Formula	System	Theory	Remark	Result
amorphous SiO2 surface with an OH density of 4.1 nm⁻²	reaction [C2F3O2]* + MoO2Cl2 → Cl* + [C2F3O2]MoO2Cl at a full inhibitor layer of CF3COOH (bound by CF3COOH + OH* → C2O2F3* + H2O; 3.4 per nm²), less one molecule per cell,, 1.45 nm² cell	r2SCAN+rVV10	not checked against measurements; an unconfirmed saddle; one patch of a glass that a learned potential made; the slab has a lower form	saddle-point energy relative to the isolated reactants 0.80 eV; energy barrier with respect to the adsorbed state 1.54 eV
bare Cu(111)	reaction RuO4 → RuO3* + O* at a full inhibitor layer of methanethiol (bound by MeSH → CH3S* + ½ H2; 6.1 per nm²), 1.48 nm² cell	optB88-vdW//r2SCAN+rVV10	not checked against measurements	saddle-point energy relative to the isolated reactants -0.69 eV; ΔE‡ shift of the TS level by the inhibitor (inhibited − uninhibited, best site on each) 1.20 eV; ΔE_rxn (separated reactants → adsorbed products) -1.40 eV
clean (110) facet of W	reaction [C3H7O]* + Hf(NMe2)4 → NMe2* + [C3H7O]Hf(NMe2)3 (Hf(NMe2)4 = tetrakis(dimethylamido)hafnium) at a full inhibitor layer of isopropanol (bound by iPrOH → C3H7O* + ½ H2; 4.0 per nm²), 1.48 nm² cell	r2SCAN+rVV10	not checked against measurements; a structure isn't fully relaxed; includes a rearrangement of the surface; the top may be a constrained point on the way into the layer	saddle-point energy relative to the isolated reactants 1.84 eV
non-crystalline Si3N4 with 4.3 surface NH2 and 4.3 surface NH per square nanometer	reaction N-H* + Hf(OiPr)4 → N-Hf(OiPr)3* + iPrOH (Hf(OiPr)4 = tetraisopropoxohafnium) at a full inhibitor layer of acetylacetone (enol) (bound by Hacac + NH2* → C5H7O2* + NH3; 3.4 per nm²), 1.16 nm² cell	optB88-vdW//r2SCAN+rVV10	not checked against measurements; from a constrained structure, not a true saddle; its edge-sharing tetrahedra may be unusually reactive; one patch of a glass that a learned potential made; the slab has a lower form	saddle-point energy relative to the isolated reactants 3.99 eV; ΔE‡ shift of the TS level by the inhibitor (inhibited − uninhibited, best site on each) 5.26 eV
amorphous Al2O3 with 7.2 OH per nm²	reaction [C2H5O]* + Mo(CO)6 → [C2H5O]Mo(CO)5* + CO at a full inhibitor layer of ethanol (bound by EtOH + OH* → C2H5O* + H2O; 5.4 per nm²), less one molecule per cell,, 1.11 nm² cell	r2SCAN+rVV10	not checked against measurements; one patch of a glass that a learned potential made; the slab has a lower form	saddle-point energy relative to the isolated reactants 1.03 eV; energy barrier with respect to the adsorbed state 1.78 eV; ΔE_rxn (separated reactants → adsorbed products) 0.48 eV; overall reaction energy, separated reactants to separated products 0.49 eV
m-ZrO2(-111) hydroxylated with 4.5 bridging OH nm⁻²	reaction O-H* + Ru(tmm)(CO)3 → O-Ru(CO)3(tmm·H)* (Ru(tmm)(CO)3 = tricarbonyl(trimethylenemethane)ruthenium) at a full inhibitor layer of aniline (bound by aniline + OH* → C6H6N* + H2O; 2.3 per nm²), less one molecule per cell,, 1.33 nm² cell	rev-vdW-DF2//r2SCAN+rVV10	not checked against measurements; other bonds change too	saddle-point energy relative to the isolated reactants 0.34 eV; energy barrier with respect to the adsorbed state 1.14 eV; ΔE‡ shift of the TS level by the inhibitor (inhibited − uninhibited, best site on each) -0.05 eV; ΔE_rxn (separated reactants → adsorbed products) 0.03 eV
clean (0001) facet of Ru	reaction Ru(dmbd)(CO)3 → Ru(dmbd)(CO)3* (between the inhibitors; Ru(dmbd)(CO)3 = tricarbonyl(2,3-dimethylbutadiene)ruthenium) at a full inhibitor layer of butanal (bound by butanal → C4H7O* + ½ H2; 3.8 per nm²), less one molecule per cell,, 1.57 nm² cell	optB88-vdW//r2SCAN+rVV10	not checked against measurements; the inhibitors move aside, over an unknown barrier; the top may be a constrained point on the way into the layer	saddle-point energy relative to the isolated reactants 0.36 eV; energy barrier with respect to the adsorbed state 1.06 eV
amorphous HfO2 surface with an OH density of 6.7 nm⁻²	reaction O-H* + HfCpCl3 → O-HfCl3* + CpH (HfCpCl3 = trichloro(cyclopentadienyl)hafnium) at a full inhibitor layer of (dimethylamino)trimethylsilane (bound by SiMe3(NMe2) + H* → SiC3H9* + C2H7N; 2.5 per nm²), less one molecule per cell,, 1.19 nm² cell	r2SCAN+rVV10	not checked against measurements; one patch of a glass that a learned potential made	saddle-point energy relative to the isolated reactants -0.05 eV; energy barrier with respect to the adsorbed state 1.23 eV; ΔE‡ shift of the TS level by the inhibitor (inhibited − uninhibited, best site on each) 1.18 eV; ΔE_rxn (separated reactants → adsorbed products) -0.47 eV; overall reaction energy, separated reactants to separated products -0.40 eV
amorphous TiO2 surface with an OH density of 4.1 nm⁻²	reaction O-H* + Ti(NMe2)4 → O-Ti(NMe2)3* + HNMe2 (Ti(NMe2)4 = tetrakis(dimethylamido)titanium) at a full inhibitor layer of bis(dimethylamino)dimethylsilane (bound by SiMe2(NMe2)2 + H* → SiC4H12N* + C2H7N; 2.0 per nm²), 1.46 nm² cell	HSE06-D3(BJ)//r2SCAN+rVV10	not checked against measurements; one patch of a glass that a learned potential made	saddle-point energy relative to the isolated reactants -0.47 eV; energy barrier with respect to the adsorbed state 0.52 eV; ΔE_rxn (separated reactants → adsorbed products) -0.71 eV; overall reaction energy, separated reactants to separated products -1.01 eV